First-principles data

1. gaseous TeHBr⁺, doublet, cation of: bromohydridotellurium: ωB97X-D3(BJ) Te-H internuclear distance 1.661 Å, Te-Br internuclear distance 2.376 Å, Br-Te-H bond angle 95 °
2. gaseous TeHMe⁺, doublet, cation of: hydrido(methyl)tellurium: ωB97X-D3(BJ) Te–H distance (center to ligand) 1.656 Å, Te-C internuclear distance 2.104 Å, C-Te-H bond angle 95 °
3. gaseous TeHPh⁺, doublet, cation of: hydrido(phenyl)tellurium: ωB97X-D3(BJ) Te–H distance (center to ligand) 1.655 Å, Te–C distance (center to ligand) 2.024 Å, C-Te-H bond angle 95 °
4. gaseous TeHEt, name: ethylhydridotellurium: ωB97X-D3(BJ) Te–H distance (center to ligand) 1.652 Å, Te–C distance (center to ligand) 2.138 Å, C-Te-H bond angle 94 °
5. gaseous TeH(NMe2): PBE0-D3(BJ) Te-H bond length (central atom to ligand) 1.679 Å, Te-N bond length (central atom to ligand) 2.016 Å, intrinsic atomic orbital (IAO) charge of the central Te atom 0.32 e, QTAIM atomic charge q(Te) at the central atom 0.66 e